Calculated properties

Li, film with its surfaces parallel to the (110) planes, about 10 Å thick by GGA-PBE => vacuum work function 3.29 eV
monoclinic WNbSe4 (No. 8), two-dimensional crystal, 1 layer by rev-vdW-DF2 => vacuum work function 5.56 eV